DFT results

r2SCAN+D3(BJ) predicts that Pt<sub>2</sub>TiS<sub>2</sub>Se<sub>4</sub> [P3m1, No. 156] (-1.5% biaxial strain in the (0001) plane, other dimensions held) has a D(E) averaged from about 0.2 eV below to about 0.2 eV above E<sub>F</sub> of 0.189 states/eV per atom, an elastic strain energy of 6.098 meV atom⁻¹ and a ⟨σ<sub>∥</sub>⟩ (tension positive) of -3.231 GPa.

r2SCAN+SOC gives Sn<sub>2</sub>ScY [Amm2, No. 38] a D(E) averaged from about 0.2 eV below to about 0.2 eV above E<sub>F</sub> of 0.539 states/eV per atom and a mean carrier speed at the Fermi energy of 4.569 10⁵ m/s.

PBEsol gives Y3LuB4 [Cm] (+0.8% biaxial strain in the (001) plane) a D(E) averaged from about 0.2 eV below to about 0.2 eV above E<sub>F</sub> of 0.642 states/eV per atom, an elastic strain energy of 1.481 meV atom⁻¹ and a ⟨σ<sub>∥</sub>⟩ (tension positive) of 1.611 GPa.

HSE06 gives Ni<sub>4</sub>Mg<sub>2</sub>AsP<sub>3</sub> [Amm2, No. 38] a D(E) averaged from about 0.2 eV below to about 0.2 eV above E<sub>F</sub> of 0.293 states/eV per atom.